Relaxed structures from a DFT study of Al substituting for Si at the coincidence interface of Si-terminated NiSi2(111) with Si-terminated 3C-SiC(111)

They can include metastable forms and reference structures, such as a clean host or a free molecule. Learned potentials proposed many of the starting structures, and made any amorphous part.

A periodic cell (AlC52Ni36Si123), relaxed in r2SCAN with the first 53 atoms held:
212
Lattice="11.424 0 0 -5.712 9.8935 0 0 0 22.908" pbc="T T T"
Ni 3.898 2.085 0.01
Ni 7.672 2.325 0.01
Ni 5.577 5.473 0.01
Ni 0.246 2.235 0.47
Ni -3.891 8.561 0.47
Ni 3.656 8.981 0.47
Ni -1.801 5.4 0.63
Ni 1.938 5.625 0.63
Ni -0.126 8.751 0.63
Si 2.005 0.93 0.915
Si 9.618 1.262 0.915
Si 5.524 7.69 0.915
Si 5.745 1.11 0.989
Si 3.809 4.361 0.989
Si 7.593 4.412 0.989
Si 0.129 4.414 1.189
Si -1.945 7.572 1.189
Si 1.827 7.79 1.189
Si -5.708 9.89 19.834
Si 3.042 0.821 20.099
Si 6.178 1.5 20.095
Si 9.194 2.215 20.099
Si 0.776 2.957 20.073
Si 3.931 3.791 20.095
Si 7.038 4.592 20.095
Si -1.379 5.365 20.126
Si 1.758 6.009 20.126
Si 4.911 6.846 20.099
Si -3.531 7.741 20.073
Si -0.368 8.403 20.126
Si 2.766 9.079 20.073
C 9.785 0.465 20.57
C 1.231 1.185 20.57
C 6.131 8.233 20.57
C 4.431 2.074 20.747
C 7.415 2.792 20.747
C -1.005 3.548 20.674
C 2.133 4.172 20.678
C 5.301 5.017 20.747
C -3.157 5.958 20.678
C 0.004 6.592 20.711
C 3.144 7.24 20.674
C -2.128 8.987 20.674
C 1.035 9.646 20.678
Si -5.708 9.89 22.236
Si 5.716 3.294 22.285
Si -1.512 3.404 22.504
Si 1.989 3.573 22.499
Si -3.604 6.383 22.499
Si 3.522 6.873 22.504
Si -1.999 9.499 22.504
Si 1.626 9.821 22.499
Si 0.004 6.592 22.613
Si 3.829 2.173 2.431
Si 7.629 2.223 2.43
Si 5.686 5.489 2.429
Si 0.045 2.198 2.696
Si -3.825 8.754 2.696
Si 3.788 8.827 2.696
Si -1.865 5.471 2.823
Si 1.909 5.536 2.823
Si -0.034 8.77 2.824
Ni 5.734 1.137 3.342
Ni 3.838 4.352 3.342
Ni 7.57 4.388 3.341
Ni 1.996 1.097 3.386
Ni 9.475 1.172 3.385
Ni 5.671 7.611 3.385
Ni 0.038 4.377 3.557
Ni -1.934 7.667 3.557
Ni 1.902 7.728 3.558
Si 5.715 3.291 4.105
Si 5.713 9.887 4.07
Si 7.61 0.035 4.217
Si -1.905 3.317 4.209
Si 1.945 3.279 4.218
Si 3.79 6.574 4.209
Si 7.586 6.563 4.217
Si -1.879 9.878 4.209
Si 0.002 6.59 4.303
Si 5.696 1.097 5.691
Si 3.821 4.411 5.691
Si 7.629 4.378 5.69
Si 1.928 1.108 5.751
Si 9.504 1.109 5.75
Si 5.715 7.669 5.75
Si 0.032 4.385 5.855
Si -1.922 7.673 5.855
Si 1.902 7.722 5.856
Ni -5.709 9.891 6.334
Ni 5.716 3.295 6.395
Ni -1.871 3.323 6.538
Ni 3.774 6.604 6.539
Ni -1.891 9.852 6.538
Ni 7.544 0.002 6.562
Ni 1.949 3.358 6.562
Ni 7.655 6.526 6.561
Ni 0.004 6.593 6.604
Si 3.841 2.181 7.168
Si 7.617 2.228 7.168
Si 5.69 5.473 7.167
Si 0.051 2.119 7.334
Si -3.895 8.786 7.333
Si 3.852 8.869 7.334
Si -1.865 5.476 7.461
Si 1.904 5.529 7.46
Si -0.028 8.768 7.46
Si 5.715 3.294 8.751
Si 7.511 0.04 8.917
Si -1.792 3.283 8.879
Si 1.999 3.366 8.917
Si 7.637 6.476 8.917
Si 3.767 6.691 8.88
Si -1.964 9.801 8.879
Al 0.004 6.592 9.025
Ni 3.88 2.152 9.371
Ni 7.622 2.276 9.371
Ni 5.645 5.455 9.37
Ni 0.169 2.193 9.64
Ni -3.889 8.648 9.638
Ni 3.728 8.935 9.641
Ni -1.833 5.343 9.892
Ni 2.004 5.625 9.891
Ni -0.161 8.807 9.893
Si 2.176 1.033 10.318
Si 5.766 1.213 10.289
Si 9.442 1.36 10.318
Si 3.888 4.291 10.288
Si 7.493 4.38 10.289
Si 5.526 7.489 10.317
Si -5.709 9.889 10.312
Si 0.193 4.314 10.444
Si -2.065 7.567 10.444
Si 1.88 7.894 10.446
Si -1.359 5.307 12.423
Si 1.8 6.055 12.423
Si -0.426 8.416 12.422
Si 2.995 0.826 12.585
Si 6.119 1.495 12.593
Si 9.216 2.171 12.586
Si 0.79 3.125 12.571
Si 3.958 3.846 12.593
Si 7.074 4.542 12.594
Si 4.94 6.886 12.585
Si -3.391 7.646 12.572
Si 2.615 9.006 12.571
Si -5.707 9.89 12.646
C 0.004 6.593 13.033
C 9.64 0.408 13.208
C 1.256 1.34 13.208
C 4.363 2.057 13.173
C 7.466 2.741 13.174
C -0.967 3.532 13.17
C 2.185 4.317 13.173
C 5.322 5.085 13.174
C -3.056 5.842 13.174
C 3.141 7.281 13.17
C 6.255 8.135 13.208
C -2.16 8.964 13.169
C 0.886 9.618 13.173
Si 0.004 6.592 14.99
Si 9.65 0.46 15.086
Si 1.295 1.306 15.086
Si 4.38 2.04 15.082
Si 7.471 2.765 15.083
Si -0.92 3.55 15.057
Si 2.185 4.319 15.071
Si 5.298 5.079 15.082
Si -3.054 5.841 15.072
Si 3.101 7.313 15.057
Si 6.205 8.118 15.086
Si -2.168 8.914 15.057
Si 0.884 9.617 15.071
C 4.849 0.265 15.691
C 7.904 0.986 15.694
C -0.48 1.781 15.651
C 2.623 2.555 15.694
C 5.716 3.294 15.687
C 8.774 4.058 15.691
C 0.415 4.823 15.655
C 3.527 5.56 15.691
C 6.622 6.343 15.694
C -1.733 7.121 15.655
C 1.332 7.833 15.655
C 4.414 8.579 15.651
C -3.92 9.417 15.651
Si -0.476 1.777 17.528
Si 4.415 8.584 17.528
Si -3.926 9.416 17.528
Si 4.842 0.261 17.589
Si 7.91 0.981 17.586
Si 2.616 2.551 17.586
Si 5.716 3.294 17.592
Si 8.781 4.054 17.589
Si 0.413 4.82 17.573
Si 3.526 5.569 17.59
Si 6.623 6.351 17.586
Si -1.735 7.124 17.573
Si 1.334 7.832 17.573
C -5.708 9.89 18.006
C 3.086 0.797 18.188
C 6.154 1.515 18.203
C 9.194 2.266 18.188
C 0.825 3.036 18.167
C 3.956 3.805 18.203
C 7.038 4.564 18.203
C -1.339 5.344 18.208
C 1.757 6.053 18.208
C 4.868 6.821 18.188
C -3.486 7.659 18.167
C -0.406 8.38 18.208
C 2.673 9.082 18.167

A periodic cell (AlC52Ni36Si123), relaxed in r2SCAN with the first 53 atoms held:
212
Lattice="11.424 0 0 -5.712 9.8935 0 0 0 22.908" pbc="T T T"
Ni 3.898 2.085 0.01
Ni 7.672 2.325 0.01
Ni 5.577 5.473 0.01
Ni 0.246 2.235 0.47
Ni -3.891 8.561 0.47
Ni 3.656 8.981 0.47
Ni -1.801 5.4 0.63
Ni 1.938 5.625 0.63
Ni -0.126 8.751 0.63
Si 2.005 0.93 0.915
Si 9.618 1.262 0.915
Si 5.524 7.69 0.915
Si 5.745 1.11 0.989
Si 3.809 4.361 0.989
Si 7.593 4.412 0.989
Si 0.129 4.414 1.189
Si -1.945 7.572 1.189
Si 1.827 7.79 1.189
Si -5.708 9.89 19.834
Si 3.042 0.821 20.099
Si 6.178 1.5 20.095
Si 9.194 2.215 20.099
Si 0.776 2.957 20.073
Si 3.931 3.791 20.095
Si 7.038 4.592 20.095
Si -1.379 5.365 20.126
Si 1.758 6.009 20.126
Si 4.911 6.846 20.099
Si -3.531 7.741 20.073
Si -0.368 8.403 20.126
Si 2.766 9.079 20.073
C 9.785 0.465 20.57
C 1.231 1.185 20.57
C 6.131 8.233 20.57
C 4.431 2.074 20.747
C 7.415 2.792 20.747
C -1.005 3.548 20.674
C 2.133 4.172 20.678
C 5.301 5.017 20.747
C -3.157 5.958 20.678
C 0.004 6.592 20.711
C 3.144 7.24 20.674
C -2.128 8.987 20.674
C 1.035 9.646 20.678
Si -5.708 9.89 22.236
Si 5.716 3.294 22.285
Si -1.512 3.404 22.504
Si 1.989 3.573 22.499
Si -3.604 6.383 22.499
Si 3.522 6.873 22.504
Si -1.999 9.499 22.504
Si 1.626 9.821 22.499
Si 0.004 6.592 22.613
Si 3.829 2.178 2.429
Si 7.628 2.227 2.43
Si 5.687 5.496 2.426
Si 0.041 2.208 2.697
Si -3.825 8.754 2.693
Si 3.781 8.834 2.698
Si -1.874 5.48 2.823
Si 1.905 5.542 2.823
Si -0.035 8.777 2.825
Ni 5.732 1.145 3.344
Ni 3.841 4.361 3.327
Ni 7.567 4.393 3.344
Ni 1.993 1.094 3.363
Ni 9.473 1.179 3.388
Ni 5.667 7.62 3.382
Ni 0.026 4.394 3.555
Ni -1.932 7.674 3.565
Ni 1.896 7.73 3.57
Si 0 0.003 4.071
Si 5.709 3.299 4.109
Si 7.606 0.042 4.219
Si -1.91 3.326 4.212
Si 1.945 3.283 4.178
Si 3.791 6.579 4.206
Si 7.58 6.571 4.213
Si -1.883 9.888 4.209
Si -0.004 6.598 4.322
Si 1.922 1.121 5.733
Si 5.686 1.116 5.695
Si 3.821 4.422 5.675
Si 7.62 4.389 5.693
Si 5.709 7.688 5.746
Si 9.498 1.123 5.754
Si 0.021 4.397 5.853
Si -1.928 7.69 5.861
Si 1.897 7.728 5.865
Ni -0.002 0.019 6.336
Ni 5.707 3.31 6.402
Ni -1.875 3.333 6.545
Ni 1.941 3.364 6.476
Ni 3.775 6.618 6.536
Ni -1.9 9.87 6.541
Ni 7.536 0.009 6.561
Ni 7.644 6.545 6.552
Ni -0.005 6.606 6.655
Si 3.818 2.207 7.188
Si 7.608 2.237 7.17
Si 5.684 5.486 7.171
Si -3.905 8.809 7.329
Si 3.852 8.879 7.33
Si 0.057 2.141 7.357
Si -1.885 5.486 7.44
Si 1.907 5.528 7.434
Si -0.037 8.787 7.453
Si 5.708 3.304 8.758
Si 7.519 0.044 8.911
Si -1.809 3.294 8.887
Al 1.974 3.337 8.889
Si 7.619 6.505 8.903
Si 3.756 6.69 8.88
Si -1.964 9.801 8.886
Si -0.001 6.596 9.009
Ni 3.921 2.123 9.395
Ni 7.611 2.282 9.371
Ni 5.645 5.469 9.377
Ni -3.9 8.674 9.629
Ni 3.724 8.934 9.634
Ni 0.09 2.187 9.689
Ni -1.823 5.404 9.831
Ni 1.942 5.664 9.864
Ni -0.153 8.751 9.866
Si 2.16 1.062 10.312
Si 5.778 1.187 10.289
Si 9.414 1.357 10.329
Si 3.875 4.3 10.278
Si 7.5 4.391 10.275
Si 5.516 7.5 10.322
Si 5.702 9.89 10.327
Si 0.155 4.334 10.447
Si -2.088 7.59 10.45
Si 1.885 7.901 10.461
Si -1.331 5.296 12.433
Si 1.794 6.059 12.423
Si -0.427 8.405 12.43
Si 2.993 0.825 12.578
Si 6.118 1.487 12.593
Si 9.211 2.164 12.593
Si 0.786 3.107 12.57
Si 3.964 3.849 12.58
Si 7.082 4.538 12.588
Si 4.943 6.882 12.587
Si -3.39 7.639 12.577
Si 2.615 9.004 12.58
Si 5.717 9.882 12.654
C 0.008 6.591 13.046
C 9.641 0.403 13.216
C 1.257 1.331 13.214
C 4.364 2.056 13.168
C 7.463 2.736 13.174
C -0.967 3.52 13.176
C 2.182 4.313 13.158
C 5.329 5.083 13.173
C -3.042 5.833 13.168
C 3.143 7.277 13.171
C 6.257 8.128 13.213
C -2.159 8.961 13.168
C 0.883 9.611 13.178
Si 0.006 6.59 14.998
Si 9.651 0.456 15.091
Si 1.297 1.3 15.089
Si 4.381 2.039 15.079
Si 7.47 2.762 15.083
Si -0.919 3.543 15.061
Si 2.185 4.315 15.064
Si 5.302 5.075 15.081
Si -3.049 5.835 15.07
Si 3.103 7.309 15.058
Si 6.207 8.113 15.089
Si -2.167 8.912 15.057
Si 0.883 9.613 15.074
C 4.849 0.263 15.691
C 7.904 0.982 15.695
C -0.478 1.776 15.655
C 2.624 2.552 15.692
C 5.717 3.292 15.687
C 8.775 4.054 15.692
C 0.416 4.818 15.655
C 3.528 5.556 15.688
C 6.626 6.339 15.694
C -1.732 7.119 15.656
C 1.334 7.83 15.658
C 4.415 8.574 15.654
C -3.919 9.413 15.653
Si -0.475 1.774 17.53
Si 4.415 8.581 17.529
Si -3.925 9.414 17.529
Si 4.842 0.26 17.589
Si 7.91 0.979 17.587
Si 2.617 2.55 17.585
Si 5.716 3.292 17.592
Si 8.781 4.052 17.59
Si 0.415 4.818 17.573
Si 3.527 5.566 17.588
Si 6.625 6.348 17.586
Si -1.735 7.122 17.574
Si 1.335 7.831 17.575
C -5.707 9.887 18.007
C 3.087 0.796 18.187
C 6.154 1.513 18.203
C 9.194 2.264 18.188
C 0.826 3.034 18.167
C 3.956 3.804 18.203
C 7.039 4.561 18.204
C -1.338 5.342 18.207
C 1.758 6.051 18.208
C 4.869 6.818 18.187
C -3.486 7.657 18.168
C -0.405 8.379 18.208
C 2.674 9.08 18.168

A periodic cell (AlC52Ni36Si123), relaxed in r2SCAN with the first 53 atoms held:
212
Lattice="11.424 0 0 -5.712 9.8935 0 0 0 22.908" pbc="T T T"
Ni 3.898 2.085 0.01
Ni 7.672 2.325 0.01
Ni 5.577 5.473 0.01
Ni 0.246 2.235 0.47
Ni -3.891 8.561 0.47
Ni 3.656 8.981 0.47
Ni -1.801 5.4 0.63
Ni 1.938 5.625 0.63
Ni -0.126 8.751 0.63
Si 2.005 0.93 0.915
Si 9.618 1.262 0.915
Si 5.524 7.69 0.915
Si 5.745 1.11 0.989
Si 3.809 4.361 0.989
Si 7.593 4.412 0.989
Si 0.129 4.414 1.189
Si -1.945 7.572 1.189
Si 1.827 7.79 1.189
Si -5.708 9.89 19.834
Si 3.042 0.821 20.099
Si 6.178 1.5 20.095
Si 9.194 2.215 20.099
Si 0.776 2.957 20.073
Si 3.931 3.791 20.095
Si 7.038 4.592 20.095
Si -1.379 5.365 20.126
Si 1.758 6.009 20.126
Si 4.911 6.846 20.099
Si -3.531 7.741 20.073
Si -0.368 8.403 20.126
Si 2.766 9.079 20.073
C 9.785 0.465 20.57
C 1.231 1.185 20.57
C 6.131 8.233 20.57
C 4.431 2.074 20.747
C 7.415 2.792 20.747
C -1.005 3.548 20.674
C 2.133 4.172 20.678
C 5.301 5.017 20.747
C -3.157 5.958 20.678
C 0.004 6.592 20.711
C 3.144 7.24 20.674
C -2.128 8.987 20.674
C 1.035 9.646 20.678
Si -5.708 9.89 22.236
Si 5.716 3.294 22.285
Si -1.512 3.404 22.504
Si 1.989 3.573 22.499
Si -3.604 6.383 22.499
Si 3.522 6.873 22.504
Si -1.999 9.499 22.504
Si 1.626 9.821 22.499
Si 0.004 6.592 22.613
Si 3.832 2.174 2.429
Si 7.633 2.225 2.425
Si 5.686 5.49 2.43
Si 0.043 2.201 2.695
Si -3.821 8.75 2.697
Si 3.785 8.825 2.698
Si -1.865 5.464 2.823
Si 1.909 5.533 2.825
Si -0.031 8.768 2.823
Ni 5.744 1.14 3.327
Ni 3.839 4.349 3.344
Ni 7.568 4.386 3.343
Ni 1.993 1.099 3.367
Ni 9.476 1.173 3.383
Ni 5.67 7.613 3.388
Ni 0.038 4.377 3.568
Ni -1.926 7.656 3.554
Ni 1.899 7.723 3.57
Si 5.714 3.286 4.111
Si -5.709 9.891 4.067
Si 7.613 0.036 4.213
Si -1.908 3.317 4.212
Si 1.947 3.274 4.22
Si 3.793 6.569 4.212
Si 7.587 6.561 4.215
Si -1.874 9.881 4.172
Si 0.003 6.584 4.323
Si 1.935 1.104 5.739
Si 5.705 1.098 5.675
Si 9.507 1.111 5.749
Si 3.825 4.399 5.694
Si 7.621 4.374 5.691
Si 5.719 7.673 5.753
Si 0.033 4.375 5.864
Si -1.918 7.666 5.853
Si 1.904 7.718 5.865
Ni 0.007 0.002 6.33
Ni 5.712 3.284 6.405
Ni -1.877 3.323 6.543
Ni 3.778 6.599 6.542
Ni -1.877 9.85 6.46
Ni 1.952 3.347 6.565
Ni 7.653 6.527 6.557
Ni 1.844 9.892 6.557
Ni 0.009 6.582 6.656
Si 3.84 2.152 7.195
Si 7.613 2.22 7.175
Si 5.694 5.466 7.168
Si 0.05 2.117 7.341
Si -3.891 8.796 7.335
Si 3.862 8.87 7.326
Si -1.876 5.479 7.447
Si -0.02 8.774 7.439
Si 1.915 5.518 7.45
Si 5.707 3.305 8.76
Si 7.52 0.034 8.916
Si -1.81 3.293 8.882
Si 1.982 3.369 8.92
Si 7.629 6.498 8.911
Si 3.767 6.698 8.88
Al -1.939 9.802 8.86
Si 0.006 6.589 9.011
Ni 3.862 2.213 9.406
Ni 7.608 2.272 9.38
Ni 5.646 5.469 9.371
Ni 3.746 8.942 9.629
Ni 0.145 2.217 9.652
Ni -3.926 8.645 9.661
Ni -1.806 5.392 9.85
Ni 1.955 5.651 9.861
Ni -0.094 8.719 9.88
Si -0.001 0.014 10.327
Si 2.161 1.048 10.316
Si 5.738 1.181 10.274
Si 9.433 1.364 10.324
Si 3.873 4.334 10.283
Si 7.502 4.392 10.275
Si 5.523 7.498 10.326
Si -2.067 7.603 10.434
Si 0.178 4.331 10.459
Si 1.923 7.898 10.467
Si -1.345 5.312 12.432
Si 1.793 6.065 12.434
Si -0.423 8.407 12.422
Si 2.987 0.834 12.58
Si 6.114 1.492 12.579
Si 9.212 2.172 12.589
Si 0.789 3.121 12.574
Si 3.957 3.854 12.587
Si 7.079 4.544 12.587
Si 4.94 6.889 12.589
Si -3.398 7.649 12.565
Si 2.618 9.012 12.584
Si 0.002 0 12.656
C 0.006 6.595 13.047
C 9.639 0.412 13.216
C 1.252 1.341 13.218
C 4.361 2.062 13.167
C 7.461 2.741 13.168
C -0.968 3.532 13.171
C 2.183 4.322 13.169
C 5.325 5.088 13.171
C -3.051 5.844 13.167
C 3.142 7.283 13.177
C 6.252 8.137 13.213
C -2.161 8.966 13.16
C 0.883 9.617 13.172
Si 0.004 6.594 14.998
Si 9.649 0.462 15.092
Si 1.294 1.306 15.091
Si 4.38 2.043 15.078
Si 7.468 2.765 15.079
Si -0.921 3.551 15.059
Si 2.184 4.321 15.071
Si 5.299 5.079 15.081
Si -3.054 5.842 15.068
Si 3.101 7.314 15.062
Si 6.204 8.119 15.089
Si -2.169 8.915 15.051
Si 0.881 9.619 15.071
C 4.847 0.267 15.688
C 7.902 0.987 15.694
C -0.481 1.782 15.656
C 2.623 2.557 15.694
C 5.715 3.295 15.686
C 8.772 4.059 15.689
C 0.415 4.823 15.657
C 3.527 5.561 15.691
C 6.623 6.344 15.693
C -1.735 7.123 15.654
C 1.331 7.835 15.658
C 4.413 8.58 15.655
C -3.92 9.418 15.652
Si -0.477 1.778 17.53
Si 4.414 8.585 17.53
Si -3.925 9.416 17.528
Si 4.84 0.262 17.588
Si 7.908 0.983 17.586
Si 2.616 2.553 17.586
Si 5.716 3.295 17.591
Si 8.78 4.055 17.588
Si 0.413 4.82 17.574
Si 3.526 5.569 17.59
Si 6.623 6.351 17.586
Si -1.736 7.125 17.573
Si 1.334 7.834 17.575
C -5.708 9.891 18.006
C 3.086 0.798 18.187
C 6.153 1.515 18.203
C 9.193 2.267 18.188
C 0.825 3.037 18.168
C 3.956 3.806 18.203
C 7.038 4.564 18.203
C -1.34 5.344 18.207
C 1.757 6.054 18.208
C 4.868 6.821 18.188
C -3.487 7.66 18.168
C -0.406 8.381 18.207
C 2.673 9.083 18.168

A periodic cell (AlC52Ni36Si123), relaxed in r2SCAN with the first 53 atoms held:
212
Lattice="11.424 0 0 -5.712 9.8935 0 0 0 22.908" pbc="T T T"
Ni 3.898 2.085 0.01
Ni 7.672 2.325 0.01
Ni 5.577 5.473 0.01
Ni 0.246 2.235 0.47
Ni -3.891 8.561 0.47
Ni 3.656 8.981 0.47
Ni -1.801 5.4 0.63
Ni 1.938 5.625 0.63
Ni -0.126 8.751 0.63
Si 2.005 0.93 0.915
Si 9.618 1.262 0.915
Si 5.524 7.69 0.915
Si 5.745 1.11 0.989
Si 3.809 4.361 0.989
Si 7.593 4.412 0.989
Si 0.129 4.414 1.189
Si -1.945 7.572 1.189
Si 1.827 7.79 1.189
Si -5.708 9.89 19.834
Si 3.042 0.821 20.099
Si 6.178 1.5 20.095
Si 9.194 2.215 20.099
Si 0.776 2.957 20.073
Si 3.931 3.791 20.095
Si 7.038 4.592 20.095
Si -1.379 5.365 20.126
Si 1.758 6.009 20.126
Si 4.911 6.846 20.099
Si -3.531 7.741 20.073
Si -0.368 8.403 20.126
Si 2.766 9.079 20.073
C 9.785 0.465 20.57
C 1.231 1.185 20.57
C 6.131 8.233 20.57
C 4.431 2.074 20.747
C 7.415 2.792 20.747
C -1.005 3.548 20.674
C 2.133 4.172 20.678
C 5.301 5.017 20.747
C -3.157 5.958 20.678
C 0.004 6.592 20.711
C 3.144 7.24 20.674
C -2.128 8.987 20.674
C 1.035 9.646 20.678
Si -5.708 9.89 22.236
Si 5.716 3.294 22.285
Si -1.512 3.404 22.504
Si 1.989 3.573 22.499
Si -3.604 6.383 22.499
Si 3.522 6.873 22.504
Si -1.999 9.499 22.504
Si 1.626 9.821 22.499
Si 0.004 6.592 22.613
Si 3.828 2.173 2.429
Si 7.63 2.222 2.429
Si 5.687 5.49 2.427
Si 0.046 2.2 2.699
Si -3.824 8.752 2.698
Si 3.785 8.826 2.699
Si -1.862 5.473 2.822
Si 1.904 5.537 2.822
Si -0.034 8.766 2.823
Ni 5.734 1.131 3.329
Ni 3.832 4.356 3.329
Ni 7.576 4.392 3.328
Ni 1.997 1.097 3.389
Ni 9.475 1.173 3.388
Ni 5.669 7.61 3.388
Ni 0.036 4.383 3.567
Ni -1.928 7.665 3.567
Ni 1.897 7.724 3.568
Si 5.714 3.291 4.073
Si 5.713 9.887 4.072
Si 7.607 0.035 4.216
Si -1.908 3.32 4.209
Si 1.947 3.281 4.217
Si 3.789 6.571 4.209
Si 7.587 6.56 4.215
Si -1.875 9.879 4.209
Si 0.002 6.59 4.329
Si 5.696 1.1 5.679
Si 3.822 4.409 5.678
Si 7.626 4.377 5.678
Si 1.932 1.109 5.756
Si 9.499 1.112 5.755
Si 5.714 7.664 5.755
Si 0.032 4.384 5.863
Si -1.923 7.673 5.863
Si 1.901 7.722 5.864
Ni 5.715 3.295 6.331
Ni -5.71 9.89 6.335
Ni -1.872 3.324 6.539
Ni 3.772 6.603 6.54
Ni -1.89 9.851 6.539
Ni 7.543 0.002 6.559
Ni 1.949 3.357 6.559
Ni 7.654 6.526 6.558
Ni 0.004 6.592 6.665
Si 3.85 2.184 7.181
Si 7.609 2.233 7.181
Si 5.687 5.463 7.18
Si 0.05 2.118 7.333
Si -3.896 8.787 7.331
Si 3.852 8.869 7.333
Si -1.878 5.471 7.452
Si 1.914 5.522 7.451
Si -0.028 8.781 7.453
Al 5.715 3.294 8.732
Si 7.518 0.035 8.914
Si -1.787 3.281 8.881
Si 1.99 3.361 8.913
Si 7.636 6.486 8.912
Si 3.764 6.698 8.882
Si -1.969 9.797 8.881
Si 0.003 6.592 9.017
Ni 3.827 2.128 9.399
Ni 7.668 2.243 9.399
Ni 5.649 5.512 9.396
Ni 0.168 2.192 9.637
Ni -3.892 8.649 9.635
Ni 3.727 8.936 9.639
Ni -1.791 5.377 9.86
Ni 1.953 5.645 9.858
Ni -0.154 8.753 9.863
Si 2.16 1.012 10.329
Si 5.762 1.206 10.273
Si 9.467 1.358 10.331
Si 3.883 4.297 10.272
Si 7.5 4.381 10.273
Si 5.514 7.513 10.33
Si -5.71 9.889 10.32
Si 0.191 4.304 10.456
Si -2.076 7.574 10.455
Si 1.888 7.897 10.458
Si -1.348 5.308 12.432
Si 1.793 6.065 12.432
Si -0.431 8.407 12.431
Si 2.995 0.825 12.588
Si 6.116 1.488 12.582
Si 9.216 2.172 12.589
Si 0.794 3.125 12.579
Si 3.953 3.853 12.581
Si 7.082 4.544 12.582
Si 4.94 6.887 12.589
Si -3.392 7.643 12.58
Si 2.614 9.009 12.578
Si -5.707 9.89 12.652
C 0.004 6.593 13.045
C 9.64 0.409 13.212
C 1.257 1.34 13.212
C 4.362 2.059 13.167
C 7.464 2.739 13.168
C -0.965 3.531 13.172
C 2.183 4.324 13.173
C 5.324 5.086 13.167
C -3.05 5.84 13.174
C 3.141 7.283 13.173
C 6.255 8.134 13.212
C -2.16 8.963 13.172
C 0.881 9.614 13.174
Si 0.004 6.593 14.999
Si 9.649 0.46 15.089
Si 1.296 1.306 15.089
Si 4.381 2.042 15.078
Si 7.469 2.764 15.078
Si -0.92 3.55 15.06
Si 2.185 4.321 15.072
Si 5.299 5.078 15.078
Si -3.053 5.839 15.072
Si 3.101 7.313 15.06
Si 6.205 8.117 15.089
Si -2.168 8.914 15.06
Si 0.882 9.617 15.072
C 4.848 0.266 15.691
C 7.903 0.985 15.693
C -0.48 1.78 15.653
C 2.624 2.556 15.693
C 5.716 3.295 15.685
C 8.774 4.057 15.691
C 0.415 4.822 15.658
C 3.528 5.561 15.691
C 6.623 6.342 15.694
C -1.734 7.122 15.658
C 1.332 7.833 15.658
C 4.414 8.579 15.653
C -3.92 9.418 15.653
Si -0.476 1.777 17.529
Si 4.415 8.584 17.529
Si -3.926 9.416 17.529
Si 4.841 0.262 17.589
Si 7.909 0.982 17.586
Si 2.616 2.552 17.586
Si 5.716 3.295 17.591
Si 8.78 4.053 17.589
Si 0.413 4.82 17.575
Si 3.527 5.569 17.589
Si 6.623 6.35 17.586
Si -1.735 7.124 17.575
Si 1.334 7.833 17.575
C -5.708 9.89 18.006
C 3.086 0.797 18.188
C 6.154 1.515 18.203
C 9.194 2.265 18.188
C 0.826 3.036 18.167
C 3.956 3.805 18.203
C 7.038 4.563 18.203
C -1.34 5.344 18.208
C 1.757 6.053 18.208
C 4.868 6.821 18.188
C -3.487 7.659 18.168
C -0.406 8.38 18.208
C 2.673 9.082 18.167
